Simulation summary

compound  system  method  remark  infrared intensity (per cell, field normal to the surface) [km/mol]
Si (001) (2×1 phase, H-capped elsewhere)  band of the umbrella of SiH3 bonded to Ge (one mode per cell) at the reacting site after the step SiH3Cl(g) → SiH3* + Cl* (at neighbouring atoms of two dimers in one row (bare Ge and bare Ge)), 2.4 nm² cell  GGA-PBEsol  not checked against measurements; the product may have lower forms  110
hydroxylated (101) face of α-cristobalite SiO2 with 4.9 OH nm⁻² present as single silanols  band of the antisymmetric Hf-Cl stretch of Cl bonded to Hf (the lower in wavenumber of 2 such; one mode per cell) at the reacting site after the step Hf-O-H* + HfCl4 → Hf-O-HfCl3* + HCl (earlier: HfCl4 binds at O-H and loses Cl as HCl, then H2O replaces the grafted group's Cl with OH, releasing HCl (three times)), 1.6 nm² cell  rev-vdW-DF2  not checked against measurements; the product may have lower forms; less sure, as it couples to atoms that were held  0.1
(0001) surface of β-Si3N4 bearing 6.0 NH2 and 6.0 NH per square nanometer  band of the Mo-N stretch of N bonded to Mo and Si (mixed with the twist of NH2 bonded to two Si; Si-N stretch of N bonded to Mo and Si; one mode per cell) at the reacting site before the step N-MoF5* + NH3 → N-MoF4(NH2)* + HF (earlier: MoF6 binds at N-H and loses F as HF; one surface proton had also moved), 1.5 nm² cell  rev-vdW-DF2  not checked against measurements  210
hydroxylated monoclinic HfO2(-111) with terminal and bridging OH densities of 2.3 and 2.3 nm⁻² respectively  band of the Hf-O stretch of OH bonded to Hf (mixed with the torsion of OH bonded to Hf; one mode per cell) at the reacting site after the step (O)2HfCl2* + H2O → (O)2HfCl(OH)* + HCl (earlier: HfCl4 binds at O-H and loses Cl as HCl, then the grafted group loses Cl as HCl to another O-H), 1.3 nm² cell  r2SCAN+rVV10  not checked against measurements; the product may have lower forms  4.2